DFT results

| crystal | method | equivalent oxide thickness t_eq [nm] |
|---|---|---|
| threefold-coordinated N in 6 nm HfO2 on 1.28 nm SiO2 | PBEsol | 2.64 |